germanium, substitutional Ag, at the measured lattice, charge -2, spin 1/2, about Cs symmetry, nucleus: Ge with 3 Ge at 2.43 to 2.45 Å and 1 Ag at 2.48 Å, with the most spin
functional: r²SCAN on HSE06 geometries
remark: probably depends on the cell's size; sensitive to the k-mesh
net unpaired spin inside the atomic Voronoi polyhedron: 0.211 electrons

silicon, substitutional Se neighboring an O interstitial, charge +1, spin 1/2, about Cs symmetry, nucleus: Se with 4 Si at 2.43 to 2.59 Å, part of the defect, 2.59 Å from the atom with the most spin
functional: PBEsol on HSE06 geometries
remark: probably depends on the cell's size
net unpaired spin inside the atomic Voronoi polyhedron: 0.036 electrons

HfO2 in Pca21, F on O's site next to N on O's site, charge +1, spin 1/2, on the O site with 3 Hf at a mean 2.10 Å and the O site with 3 Hf at a mean 2.10 Å, about C1 symmetry, nucleus: Hf with 1 N at 2.10 Å and 6 O at 2.13 to 2.22 Å, 2.1 Å from the atom with the most spin
functional: DD-PBE0 on HSE06 geometries
remark: the electron may be partly the host's own
net unpaired spin inside the atomic Voronoi polyhedron: -0.002 electrons

4H-SiC in P63mc, Be on C's site, 4H polytype, charge +1, spin 3/2, on the quasi-cubic site of C, about C3v symmetry, nucleus: Si with 3 C at 1.85 Å and 1 Be at 2.11 Å, 2.11 Å from the atom with the most spin
functional: HSE06
remark: this charge is never the stable one
net unpaired spin inside the atomic Voronoi polyhedron: 0.231 electrons
atomic s spin population ρ_s (PAW sphere): 0.010 electrons
p-orbital spin population in the atom's PAW sphere: 0.109 electrons
N_d↑ − N_d↓ in the atom's PAW sphere: 0.026 electrons

rutile (titanium dioxide), substitutional Rh impurity at the Ti site, charge +2, spin 3/2, about C2 symmetry, nucleus: Ti with 6 O at 1.80 to 2.19 Å, 3.07 Å from the atom with the most spin, mean of 2 alike
functional: PBEsol on HSE06 geometries
remark: the ground state is unsure
net unpaired spin inside the atomic Voronoi polyhedron: 0.002 electrons

β-silicon nitride in No. 176, Rh interstitial, charge 0, spin 1/2, about C1 symmetry, nucleus: Si with 4 N at 1.73 to 1.75 Å, 2.72 Å from the atom with the most spin
functional: DD-PBE0 on HSE06 geometries
net unpaired spin inside the atomic Voronoi polyhedron: -0.003 electrons

rutile tin dioxide in No. 136, substitutional Re impurity at the Sn site, charge +2, spin 1/2, about D2h symmetry, nucleus: Sn with 6 O at 2.04 to 2.14 Å, 3.22 Å from the atom with the most spin, mean of 2 alike
functional: r²SCAN on HSE06 geometries
net unpaired spin inside the atomic Voronoi polyhedron: 0.025 electrons

alpha-quartz silica in No. 154, substitutional As impurity at the Si site neighboring a substitutional Hf impurity at the Si site, charge 0, spin 1/2, about C1 symmetry, nucleus: Hf with 5 O at 1.91 to 2.84 Å, part of the defect, 3.24 Å from the atom with the most spin
functional: PBEsol on HSE06 geometries
remark: this charge is never the stable one
net unpaired spin inside the atomic Voronoi polyhedron: 0.001 electrons

hexagonal lanthanum oxide in No. 164, substitutional Al impurity at the La site neighboring a substitutional Sr impurity at the La site, charge 0, spin 1/2, about C1 symmetry, nucleus: La with 7 O at 2.35 to 2.76 Å, 2.75 Å from the atom with the most spin
functional: r²SCAN on HSE06 geometries
remark: a lower, rearranged state exists
net unpaired spin inside the atomic Voronoi polyhedron: -0.007 electrons

monoclinic zirconia in No. 14, substitutional Ge impurity at the Zr site neighboring a substitutional La impurity at the Zr site, charge 0, spin 1/2, about C1 symmetry, nucleus: La with 7 O at 2.24 to 2.52 Å, part of the defect, 4.46 Å from the atom with the most spin
functional: DD-PBE0 on HSE06 geometries
remark: a lower, rearranged state exists
net unpaired spin inside the atomic Voronoi polyhedron: 0.009 electrons